Mg2GeO4 (P-3m1, trigonal), +1% biaxial strain in (0001), no Poisson relaxation by PBE (remark: doubtful) => harmonic average of the effective mass of holes over crystal directions 4.269 m0